HSE06 run on B2 PdCu (remark: doubtful: the average over energy may be far from the value at the Fermi level itself, and can even change the other way) finished: N(E) within ~0.4 eV of E_F = 0.327 states/eV per atom
PBEsol run on Sc3Co2In4 (space group P-6), neutral Sc-on-In antisite (10-fold site), 27-atom cell finished: N(E) within ~0.4 eV of E_F = 0.676 states/eV per atom, net spin magnetic moment per cell = 0.001 Bohr magnetons, largest local spin magnetic moment μ_spin = 0.002 Bohr magnetons